Compound; Symmetry; System; Functional; Remark; Result
Fe8PtPdCo2; C2/m, #12; -; PBEsol; -; average nearest-neighbor distance at the 12-coordinate Fe site 2.603 Å
Ti10Si6C; P-31m, #162; -; PBEsol; -; computed VBM–CBM gap 0.00 eV
KBaHgSb; P4/nmm; -; MACE-MPA-0+D3(BJ) (machine-learned potential); -; volume 34.9 Å³ per atom
TaTiGe; P4/nmm, #129; keeping the HfTaGe lattice; PBEsol; -; near-Fermi-level density of states (DOS, window half-width ≈ 0.2 eV) 0.605 states/eV per atom
CrZr5N6; C2/m, #12; -; r²SCAN; "not the ground state; doubtful: it includes the strain energy of another functional's geometry"; enthalpy of formation -1.73 eV per atom
Pd2Si5GeP4; P1, #1; -4.5% [010] uniaxial strain; rev-vdW-DF2; -; computed smallest direct gap 0.929 eV
Cu2PtCo3; Amm2, #38; -; MACE-MPA-0 (machine-learned potential); -; "GH 79.06 GPa; E_Hill 206.7 GPa; Hill-averaged Poisson ratio 0.307; isotropic aggregate VP 4.998 km/s; vt (polycrystal) 2.638 km/s; Debye temperature from elastic wave velocities 381.9 K"
PdNi7Si8; Cm; -1% biaxial strain in the (010) plane; PBEsol; -; volume 12.1 Å³ per atom